| compound | space group | case | functional | remark | result |
|---|---|---|---|---|---|
| B2 ScCd | Pm-3m | - | WC | doubtful | mean density of states in a window of roughly ±0.4 eV centred on E$_{F}$ 0.959 states/eV per atom |
| V2WTiO8 | Pm | on the lattice of Hf2WTiO8 | LDA+U | - | mean density of states in a window of roughly ±0.4 eV centred on E$_{F}$ 0.176 states/eV per atom; near-E$_{F}$ spin polarization 56.09 %; largest local magnetic moment (spin contribution) 1.810 μB |
| HfTaMoC$_{3}$ | P$\bar{3}$m1 | at 15 GPa | DFT (PBEsol) | - | mean density of states in a window of roughly ±0.4 eV centred on E$_{F}$ 0.331 states/eV per atom |
| In4AlGaN3P3 | P3m1 | - | PBEsol+D3(BJ) | - | mean density of states in a window of roughly ±0.4 eV centred on E$_{F}$ 0.083 states/eV per atom |
| RuV2WO10 | Pmn21 | +1% biaxial strain in the (001) plane | DFT (PBE) | doubtful: the average over energy may be far from the value at the Fermi level itself, and can even change the other way | mean density of states in a window of roughly ±0.4 eV centred on E$_{F}$ 0.284 states/eV per atom |
| WMo3Se8 | Pm | - | r2SCAN+D3(BJ) | - | mean density of states in a window of roughly ±0.4 eV centred on E$_{F}$ 0.240 states/eV per atom |
| AlTaSe4 | P-6m2 | at 0.5 GPa | optB88-vdW | doubtful | mean density of states in a window of roughly ±0.4 eV centred on E$_{F}$ 0.745 states/eV per atom |
| S$_{2}$MoO$_{9}$ | P4/mmm | - | DFT (PBEsol) | - | mean density of states in a window of roughly ±0.4 eV centred on E$_{F}$ 0.330 states/eV per atom |
| Fe$_{5}$B$_{2}$Si | I4/mcm | -1.6% biaxial strain in the (001) plane | DFT (PBE) | - | mean density of states in a window of roughly ±0.4 eV centred on E$_{F}$ 0.838 states/eV per atom; near-E$_{F}$ spin polarization -40.28 %; largest local magnetic moment (spin contribution) 1.998 μB; ⟨σ$_{∥}$⟩ (tension positive) -5.466 GPa |
| AuO$_{2}$ | Fd$\bar{3}$m | - | r2SCAN+D3(BJ) | doubtful | mean density of states in a window of roughly ±0.4 eV centred on E$_{F}$ 0.855 states/eV per atom |
| Pt2TiCu9 | P4/mmm | - | optB86b-vdW | - | mean density of states in a window of roughly ±0.4 eV centred on E$_{F}$ 0.612 states/eV per atom |
| Pt$_{3}$In$_{2}$ | P6$_{3}$/mmc | -1.5% uniaxial strain along [0001] | rev-vdW-DF2 | doubtful | mean density of states in a window of roughly ±0.4 eV centred on E$_{F}$ 0.200 states/eV per atom |